DFT results

Within hybrid DFT (HSE06), a neutral calcium vacancy in double perovskite CaHe₂ZrF₆ (40-atom supercell, elemental reference states) (remark: doubtful: it includes the strain energy of another functional's geometry) is found to have a formation energy of 17.68 eV.

Within PET-MAD-S 1.6 (machine-learned potential), a neutral native silver interstitial in SrAg₂BiF₈ (P1̄, No. 2) (36-atom supercell, elemental reference states) (remark: doubtful) is found to have a formation energy of 0.04 eV.

Within PET-OMat-S (machine-learned potential), a neutral native selenium interstitial in Mg₂Cd₂SeTe₃ (R3m, No. 160) (32-atom supercell, elemental reference states) is found to have a formation energy of 1.06 eV.

A neutral nitrogen vacancy (site 1 of 3) in Zr₇CN₆ (C2/m, No. 12) (42-atom supercell, elemental reference states) was studied in SOGGA (remark: doubtful: it includes the strain energy of another functional's geometry), where its formation energy equals 3.36 eV.

Within WC, a neutral zinc antisite on the antimony site in CsTlZn₂Sb₂ (P3̄m1, No. 164) (24-atom supercell, elemental reference states) (remark: doubtful: it includes the strain energy of another functional's geometry) is found to have a formation energy of 1.80 eV.

A neutral Th vacancy in KThCuS3 (Cmcm) (36-atom cell, from the pure elements) was studied in SevenNet-0+D3(BJ) (machine-learned potential), where its formation energy equals 8.66 eV.

A neutral Pb vacancy in Zr5Pb3P (P63/mcm) (36-atom cell, from the pure elements) was studied in r2SCAN+rVV10, where its formation energy equals 3.48 eV.

A neutral silicon antisite on the germanium site (site 12 of 13) in Sn₂Ge₁₃Si (P3m1, No. 156) (48-atom supercell, elemental reference states) was studied in SCAN+rVV10 (remark: doubtful: it includes the strain energy of another functional's geometry), where its formation energy equals 0.12 eV.

A neutral titanium antisite on the germanium site in Ti₃Ta₂Ge₃ (P6₃/mcm, No. 193) (32-atom supercell, elemental reference states) was studied in PET-OMat-S (machine-learned potential), where its formation energy equals 2.23 eV.

A neutral hydrogen interstitial in Sc₆InN₇ (R3̄, No. 148) (28-atom supercell, elemental reference states) was studied in WC (remark: doubtful: it includes the strain energy of another functional's geometry), where its formation energy equals 1.02 eV.

A neutral strontium vacancy in tetragonal SrNbO₃ (40-atom supercell, elemental reference states) was studied in LAK (remark: doubtful: it includes the strain energy of another functional's geometry), where its formation energy equals 1.60 eV.

A neutral N vacancy (next to 3 Hf and 3 Y) in Y2Hf2N3 (C2/m) (35-atom cell, from the pure elements) was studied in PET-OMat-S (machine-learned potential), where its formation energy equals 4.24 eV.

Within DFT (LDA), a neutral native fluorine interstitial in Cs₂IrF₆ (Fm3̄m, No. 225) (36-atom supercell, elemental reference states) (remark: doubtful: it includes the strain energy of another functional's geometry) is found to have a formation energy of -0.58 eV.

Within r2SCAN+SOC, a neutral cadmium antisite on the germanium site in SrCd₂Ge₂ (I4/mmm, No. 139) (25-atom supercell, elemental reference states) is found to have a formation energy of -0.21 eV.

Within DFT-PBEsol, a neutral La-on-Y antisite in La3Y2Sn3 (P63/mcm) (32-atom cell, from the pure elements) is found to have a formation energy of 0.23 eV.

Within PET-MAD-S 1.6 (machine-learned potential), a neutral Te vacancy (next to 1 Mg and 3 Zn) in MgZn3S2Te2 (Pm) (32-atom cell, from the pure elements) is found to have a formation energy of 2.73 eV.

Within r2SCAN+rVV10, a neutral boron antisite on the nickel site (site 2 of 3) in Ni₇B₃ (P6₃mc, No. 186) (40-atom cell, Ni-rich growth conditions) is found to have a formation energy of 2.85 eV.

Within r2SCAN+D4, a neutral phosphorus vacancy (site 1 of 2) in Al₅P₃Sb₂ (Imm2, No. 44) (50-atom supercell, elemental reference states) (remark: doubtful: it includes the strain energy of another functional's geometry) is found to have a formation energy of 4.16 eV.

A neutral nickel vacancy in CoNiCu₂ (P3m1, No. 156) (36-atom supercell, elemental reference states) was studied in DFT-PBEsol, where its formation energy equals 1.76 eV.

Within SevenNet-0 (machine-learned potential), a neutral gallium antisite on the scandium site (next to 4 Cu, 1 Ga, 3 Ru and 6 Sc) in Sc₄RuCu₂Ga (R3̄m, No. 166) (32-atom supercell, elemental reference states) is found to have a formation energy of 0.30 eV.

A neutral native oxygen interstitial in TiGe₃O₈ (P2/m, No. 10) (48-atom supercell, elemental reference states) was studied in r2SCAN+D3(BJ), where its formation energy equals 2.74 eV.

Within hybrid DFT (HSE06), a neutral titanium antisite on the germanium site in TiGeO₄ (P2₁2₁2, No. 18) (24-atom supercell, elemental reference states) is found to have a formation energy of -4.74 eV.

A neutral antimony vacancy in Ga₃AlP₂Sb₂ (C2, No. 5) (32-atom supercell, elemental reference states) was studied in MS0 (remark: doubtful: it includes the strain energy of another functional's geometry), where its formation energy equals 3.26 eV.

Within DFT-PBEsol, a neutral barium vacancy (12-fold site) in Ba₃Er₂O₅Cl₂ (I4/mmm, No. 139) (24-atom supercell, elemental reference states) is found to have a formation energy of 6.38 eV.

Within DFT (LDA), a neutral Pb vacancy in La3PbC (Pm-3m) (40-atom cell, from the pure elements) is found to have a formation energy of 3.88 eV.

A neutral Cu-on-Ni antisite in TiNi2Cu (P4/mmm) (32-atom cell, from the pure elements) was studied in r2SCAN+rVV10, where its formation energy equals 0.60 eV.

Within DFT-PBEsol, a neutral yttrium vacancy (site 1 of 2) in Y₃Ag₂Si₄ (C2/m, No. 12) (27-atom supercell, elemental reference states) is found to have a formation energy of 3.85 eV.

A neutral yttrium antisite on the lanthanum site in LaYBi₂ (R3̄m, No. 166) (28-atom supercell, elemental reference states) was studied in MACE-MPA-0 (machine-learned potential), where its formation energy equals 0.38 eV.

Within OFR2, a neutral silver vacancy (site 2 of 4) in Ag₉Ga₂Sn (P4/mmm, No. 123) (24-atom supercell, elemental reference states) (remark: doubtful: it includes the strain energy of another functional's geometry) is found to have a formation energy of 0.62 eV.

Within hybrid DFT (HSE06), a neutral Be-on-Cd antisite in BeCdSSe (P3m1) (36-atom cell, from the pure elements) (remark: doubtful: it includes the strain energy of another functional's geometry) is found to have a formation energy of -0.87 eV.

Within MACE-MPA-0+D3(BJ) (machine-learned potential), a neutral gallium antisite on the phosphorus site (site 1 of 4) in In₆GaP₄As₃ (P1, No. 1) (28-atom supercell, elemental reference states) is found to have a formation energy of 1.24 eV.

A neutral Ti vacancy in Ti6PdBi (Pm-3) (32-atom cell, from the pure elements) was studied in r2SCAN+SOC (remark: doubtful: it includes the strain energy of another functional's geometry), where its formation energy equals 2.19 eV.